formula  system  theory  remark  shift of the onset of the O K-edge absorption (relative to the same atom without the defect) [eV]  shift of the centroid of the O K-edge absorption (relative to the same atom without the defect) [eV]
amorphous InGaZnO4 (cooled at 270 K/ps)  O atom (neighbours Ga at 1.86 Å (which has 4 O), Zn at 2.05 Å (5 O), Ga at 2.06 Å (3 O), In at 2.36 Å (5 O); 2.63 Å from the defect) at an O vacancy (charge 0; the missing O was bonded to 2 In, 1 Ga and 1 Zn; nearest metals Ga at 1.5 Å, Zn at 2.2 Å, In at 2.3 Å, In at 2.8 Å and Ga at 3.3 Å)  r2SCAN with half a core hole  such values missed their lab check; a learned potential made the glass  -0.24  -0.39